Task: estimate the RPBE on r²SCAN+rVV10 geometries result for Ti adatom on free-standing O-doped 1H-MoTe₂ monolayer (one upper-face Te replaced by O) (remark: not checked against measurements; assumes that the spin changes freely).
Answer: barrier to pass through the sheet from its deepest site 3.58 eV

Q: What does RPBE on r²SCAN+rVV10 geometries give for one Mo atom on free-standing monolayer 1H-MoS2 with Re in place of one Mo (remark: not checked against measurements; assumes that the spin changes freely; a lower state that displaces an atom of the sheet isn't counted)?
A: The barrier to pass through the sheet from its deepest site is 2.75 eV.

Q: What does HSE06+rVV10 on r²SCAN+rVV10 geometries give for one Cd atom on suspended graphene bearing a triple-vacancy defect (remark: not checked against measurements; leaving the opening costs more)?
A: The barrier to pass through the sheet from its deepest site is 0.36 eV.

Task: estimate the r²SCAN+rVV10 result for one Hf atom on free-standing monolayer 1H-MoS2 with two neighbouring S vacancies in the upper face (remark: not checked against measurements; leaving the opening costs more).
Answer: barrier to pass through the sheet from its deepest site 4.07 eV

Q: What does rev-vdW-DF2 on r²SCAN+rVV10 geometries give for single Sn atom on unsupported 1H-phase WS₂ monolayer with one W atom removed (remark: not checked against measurements; leaving the opening costs more)?
A: The barrier to pass through the sheet from its deepest site is 1.71 eV.

Q: What does HSE06+rVV10 on r²SCAN+rVV10 geometries give for Ta (single atom) / free-standing pristine 1L 1H-WSe₂ (remark: not checked against measurements; the highest hop lies on one face, not in the crossing; assumes that the spin changes freely; a lower state that displaces an atom of the sheet isn't counted)?
A: The barrier to pass through the sheet from its deepest site is 1.11 eV.

Q: What does RPBE on r²SCAN+rVV10 geometries give for single Mo atom on freestanding pristine monolayer 1T-SnS₂ (remark: not checked against measurements; assumes that the spin changes freely)?
A: The barrier to pass through the sheet from its deepest site is 3.29 eV.

Task: estimate the RPBE on r²SCAN+rVV10 geometries result for single Mo atom on free-standing monolayer 1H-WSe₂ with a V_WSe3 vacancy complex (one W and three neighbouring Se, cut from the upper face) (remark: not checked against measurements; leaving the opening costs more).
Answer: barrier to pass through the sheet from its deepest site 1.44 eV

Q: What does r²SCAN+rVV10 give for single Ta atom on freestanding pristine monolayer 1T-SnS₂ (remark: not checked against measurements; may not be converged; a lower state that displaces an atom of the sheet isn't counted)?
A: The barrier to pass through the sheet from its deepest site is 3.88 eV.

Q: What does rev-vdW-DF2 on r²SCAN+rVV10 geometries give for one Pd atom on free-standing monolayer 1H-MoS2 with a 21.8° tilt boundary of pentagons and heptagons, with S-S bonds (remark: not checked against measurements; assumes that the spin changes freely; leaving the opening costs more)?
A: The barrier to pass through the sheet from its deepest site is 1.10 eV.

Q: What does rev-vdW-DF2 on r²SCAN+rVV10 geometries give for lone rhodium atom on a free-standing one-layer 1T-SnS₂ membrane with one missing S atom in the top face (remark: not checked against measurements)?
A: The barrier to pass through the sheet from its deepest site is 2.36 eV.

Task: estimate the r²SCAN+rVV10 result for one Ru atom on a substrate-free GaS single layer with an isolated S vacancy in the uppermost S plane (remark: not checked against measurements; the highest hop lies on one face, not in the crossing; leaving the opening costs more).
Answer: barrier to pass through the sheet from its deepest site 5.31 eV

Q: What does RPBE on rev-vdW-DF2 geometries give for single Ca atom on unsupported 1H-phase TaS₂ monolayer with one Ta atom removed (remark: not checked against measurements; leaving the opening costs more)?
A: The barrier to pass through the sheet from its deepest site is 0.88 eV.

Task: estimate the HSE06+rVV10 on r²SCAN+rVV10 geometries result for W single atom on pristine GaSe monolayer, free-standing (remark: not checked against measurements; the top is a crossing of two electronic states).
Answer: barrier to pass through the sheet from its deepest site 3.68 eV

Q: What does rev-vdW-DF2 on r²SCAN+rVV10 geometries give for W (single atom) / free-standing pristine 1L 1H-WSe₂ (remark: not checked against measurements; assumes that the spin changes freely; a lower state that displaces an atom of the sheet isn't counted)?
A: The barrier to pass through the sheet from its deepest site is 1.76 eV.

Task: estimate the HSE06+rVV10 on r²SCAN+rVV10 geometries result for a single Ru atom on unsupported pristine trigonal-prismatic (1H) monolayer WSe₂ at 2% equibiaxial tensile strain (remark: not checked against measurements).
Answer: barrier to pass through the sheet from its deepest site 0.59 eV

Task: estimate the HSE06+rVV10 on r²SCAN+rVV10 geometries result for one Ga atom on a substrate-free GaSe single layer with an isolated Se vacancy in the uppermost Se plane (remark: not checked against measurements; may not be converged).
Answer: barrier to pass through the sheet from its deepest site 2.93 eV

Q: What does HSE06+rVV10 on r²SCAN+rVV10 geometries give for one Fe atom on a substrate-free GaS single layer with an isolated S vacancy in the uppermost S plane (remark: not checked against measurements; leaving the opening costs more)?
A: The barrier to pass through the sheet from its deepest site is 2.84 eV.

Q: What does rev-vdW-DF2 on r²SCAN+rVV10 geometries give for one Mn atom on free-standing monolayer 1H-MoSe2 with a vacancy of one Mo and all its six Se neighbours (remark: not checked against measurements; the empty opening is metastable; leaving the opening costs more; a lower state that displaces an atom of the sheet isn't counted)?
A: The barrier to pass through the sheet from its deepest site is 0.44 eV.

Task: estimate the RPBE on rev-vdW-DF2 geometries result for isolated Rh atom on defective free-standing ML 1H-NbS₂ (one V_S, upper S sublayer) (remark: not checked against measurements).
Answer: barrier to pass through the sheet from its deepest site 1.54 eV

Q: What does HSE06+rVV10 on r²SCAN+rVV10 geometries give for one Co atom on free-standing monolayer InSe with one Se vacancy in the upper face (remark: not checked against measurements)?
A: The barrier to pass through the sheet from its deepest site is 1.67 eV.

Q: What does r²SCAN+rVV10 give for one Mn atom on free-standing monolayer 1H-WSe2 with one W vacancy (remark: not checked against measurements; leaving the opening costs more)?
A: The barrier to pass through the sheet from its deepest site is 0.15 eV.

Task: estimate the HSE06+rVV10 on r²SCAN+rVV10 geometries result for single Cr atom on freestanding pristine monolayer 1T-PtSe₂ (remark: not checked against measurements; may not be converged; assumes that the spin changes freely).
Answer: barrier to pass through the sheet from its deepest site 1.55 eV

Q: What does RPBE on r²SCAN+rVV10 geometries give for one Mg atom on free-standing monolayer 1T-SnS2 with one S vacancy in the upper face (remark: not checked against measurements; a lower state that displaces an atom of the sheet isn't counted)?
A: The barrier to pass through the sheet from its deepest site is 2.21 eV.

Task: estimate the rev-vdW-DF2 on r²SCAN+rVV10 geometries result for single Nb atom on free-standing monolayer 1H-MoS₂ with a V_MoS3 vacancy complex (one Mo and three neighbouring S, cut from the upper face) (remark: not checked against measurements; leaving the opening costs more).
Answer: barrier to pass through the sheet from its deepest site 1.88 eV

Task: estimate the RPBE on r²SCAN+rVV10 geometries result for Co single atom on pristine GaS monolayer, free-standing (remark: not checked against measurements).
Answer: barrier to pass through the sheet from its deepest site 1.87 eV

Task: estimate the rev-vdW-DF2 on r²SCAN+rVV10 geometries result for one Cr atom on free-standing monolayer 1T-TiS2 with two S vacancies, one in each face and as close as they can be (remark: not checked against measurements; the empty opening is metastable; assumes that the spin changes freely; a lower state that displaces an atom of the sheet isn't counted; a site away from the opening is lower).
Answer: barrier to pass through the sheet from its deepest site 1.20 eV

Q: What does RPBE on r²SCAN+rVV10 geometries give for one Ru atom on suspended single-layer 1H-MoSe₂ with two adjacent Se2 double vacancies, each an empty column (remark: not checked against measurements; leaving the opening costs more)?
A: The barrier to pass through the sheet from its deepest site is 1.15 eV.

Task: estimate the RPBE on r²SCAN+rVV10 geometries result for free-standing monolayer 1T-PtSe₂ with one Pt vacancy and one adsorbed Mo atom (remark: not checked against measurements; a much deeper state that heals the lattice may be missing; leaving the opening costs more; a lower state that displaces an atom of the sheet isn't counted).
Answer: barrier to pass through the sheet from its deepest site 3.01 eV

Task: estimate the RPBE on r²SCAN+rVV10 geometries result for single Sn atom on freestanding pristine monolayer 1T-PtS₂ (remark: not checked against measurements).
Answer: barrier to pass through the sheet from its deepest site 2.92 eV

Q: What does rev-vdW-DF2 on r²SCAN+rVV10 geometries give for a single Hf adatom on suspended graphene containing a H-passivated divacancy, one H on each of its 4 edge atoms (remark: not checked against measurements; leaving the opening costs more; a lower state that displaces an atom of the sheet isn't counted)?
A: The barrier to pass through the sheet from its deepest site is 1.45 eV.

Task: estimate the RPBE on rev-vdW-DF2 geometries result for lone vanadium atom on a free-standing one-layer 1H-NbS₂ membrane with one vacant S column (two S atoms missing) (remark: not checked against measurements; a lower state that displaces an atom of the sheet isn't counted; a site away from the opening is lower).
Answer: barrier to pass through the sheet from its deepest site 2.20 eV